DFT results

r2SCAN on HSE06 geometries predicts that a P atom occupying a N lattice site in w-aluminum nitride (charge +1, spin 1/2, about C3v symmetry, nucleus: Al with 3 N at 1.85 to 1.88 Å and 1 P at 2.22 Å, 2.22 Å from the atom with the most spin, mean of 3 alike) has an aluminum-27 nuclear quadrupole coupling eQV_zz/h of 5.65 MHz and an atomic spin population (Voronoi partitioning) of 0.007 electrons.

DD-PBE0 on HSE06 geometries gives the complex formed by a missing Al atom and a N atom occupying an O lattice site in α-alumina (space group R-3c) (charge -3, spin 1/2, about C1 symmetry, nucleus: Al with 5 O at 1.85 to 2.00 Å and 1 N at 1.89 Å, 1.89 Å from the atom with the most spin) an aluminum-27 nuclear quadrupole coupling eQV_zz/h of -6.12 MHz and an atomic spin population (Voronoi partitioning) of -0.001 electrons.

DD-PBE0 on HSE06 geometries predicts that Al on Si's site next to As on Si's site in α-quartz SiO2 (space group P3221) (charge -1, spin 1/2, about C1 symmetry, nucleus: Al with 4 O at 1.72 to 1.75 Å, part of the defect, 3.15 Å from the atom with the most spin) (remark: this charge is never the stable one) has an aluminum-27 nuclear quadrupole coupling eQV_zz/h of 3.54 MHz and an atomic spin population (Voronoi partitioning) of 0.000 electrons.

HSE06 gives the complex formed by a missing O atom and an Al atom occupying a Hf lattice site in HZO (space group Pc) (polar orthorhombic phase, Hf and Zr in alternate (001) planes, charge 0, spin 1/2, on the O site with 2 Hf and 2 Zr at a mean 2.19 Å, about C1 symmetry, nucleus: Al with 6 O at 1.90 to 2.14 Å, part of the defect, 3.79 Å from the atom with the most spin) an aluminum-27 nuclear quadrupole coupling eQV_zz/h of -4.29 MHz, an EFG asymmetry parameter η of 0.59 and an atomic spin population (Voronoi partitioning) of 0.002 electrons.